LaSbSiO6 (P6322)
functional: r2SCAN
formation energy: -2.70 eV/atom

Cd3NdP3 (P63/mmc)
functional: r2SCAN
volume per atom: 23.9 A^3/atom

WYB4 (Pbam)
functional: Boltzmann equation in r²SCAN
remark: without scattering by electrons; metallic, and in good metals electrons carry most of the heat; the lattice part leaves out scattering by electrons, so may be too high
κL anisotropy (max/min) at 300 K from the r²SCAN phonon BTE: 1.88
r2SCAN BTE phonon thermal conductivity κph in the direction of poorest heat conduction at 300 K: 27.79 W/mK
average lattice thermal conductivity at 300 K (r2SCAN): 39.4 W/mK

Li4Zr3S8 (R-3m)
functional: r2SCAN
K0: 48 GPa

AlIn3K4P4 (Pm), bands: hse06, direction: fastest, kelvin: 300, field: 100, length: 50
functional: ensemble Monte Carlo (on r²SCAN's valleys corrected by HSE06)
remark: with couplings borrowed from higher states, with the atoms held under strain
μe along the field (Monte Carlo): 160 cm²/(V s)

PbMg2As2 (P-3m1)
functional: r²SCAN+rVV10
formation energy: -0.55 eV/atom

Li7I8 (Cm)
functional: r²SCAN+D4
total (electronic + ionic) dielectric constant: 16.7

As4S5 (P21/m)
functional: r²SCAN+rVV10
net magnetic moment μ: 0.00 μ_B/atom

MnP-type PtSi
functional: r2SCAN
lowest plasma frequency ωp along any direction: 4.59 eV
ωp (maximum over directions): 5.00 eV
ωp (E ∥ a): 5.00 eV
ωp,b: 4.94 eV
plasma frequency for light polarized along c: 4.59 eV
square root of the Fermi-surface average of v_F²: 7.83 10⁵ m/s

Lu2AsTe (R-3m)
functional: r²SCAN+rVV10
volume per atom: 24.7 A^3/atom

AgZn3 (P-4m2), (210) surface
functional: r2SCAN
specific surface energy: 0.97 J m-2

BeGaBO4 (I212121)
functional: r2SCAN
shear modulus: 101 GPa
modulus of elasticity: 262 GPa

RbKZn3Te4 (Ima2)
functional: r²SCAN+rVV10
theoretical density: 4.86 g/cm^3
ΔE vs. competing phases: 11 meV atom⁻¹
E_coh per atom: 2.67 eV/atom

Be3Ni2Co (P-3m1)
functional: r2SCAN
formation energy: -0.41 eV/atom

CmO2 (Fm-3m)
functional: r²SCAN, at 300 K with vibrations
mean atomic volume at T = 300 K (r²SCAN, lattice vibrations included): 13.44 A^3/atom

Be2GeO4 (Pc)
functional: r2SCAN
volume per atom: 9.3 A^3/atom

ScSnSbO6 (P42nm)
functional: HSE06
calculated energy gap: 3.82 eV

V2SiO5 (P-1)
functional: r²SCAN+U
volume per atom: 10.4 A^3/atom

Sc4Tc3Ni (Im-3m)
functional: isotropic Eliashberg theory in PBEsol
isotropic Eliashberg Tc: 9.6 K

WC-type RuB, spin-orbit: if heavy
functional: isotropic Eliashberg theory in r²SCAN
r2SCAN-based isotropic Migdal–Eliashberg critical temperature corrected for spin-orbit interaction where applicable: 0.0 K

calcite-type AlBO3 (R-3c), temperature: 300
functional: Boltzmann equation in r²SCAN
Tr(κL)/3 at 300 K from DFT (r2SCAN) and the Boltzmann transport equation: 44.33 W/mK
smallest principal value of the lattice thermal conductivity tensor at 300 K calculated with the r²SCAN functional: 42.6 W/mK
κL anisotropy (max/min) at 300 K from the r²SCAN phonon BTE: 1.06
r2SCAN Boltzmann-equation mean phonon linewidth relative to frequency at 300 K: 0.50 %
fractional contribution of intermode tunnelling to κph at T = 300 K from the phonon Boltzmann equation in r2SCAN: 1.00 %

AlLa4S3 (Pm-3m)
functional: r2SCAN
theoretical density: 5.15 g/cm^3
DOS at EF: 0.297 per eV per atom

monoclinic Al2Y4O9
functional: HSE06
calculated energy gap: 6.04 eV

Ti2NbWC4 (P63/mmc)
functional: anisotropic Eliashberg theory in r²SCAN
Tc (anisotropic Eliashberg, r2SCAN): 4.7 K